First-principles data

Ba2Fe6O11 [No. 12]; r2SCAN+U; theoretical density: 5.02 g/cm³
Cs2GeBr6 [Fm-3m]; HSE06; magnetic moment: 0.0 Bohr magnetons per atom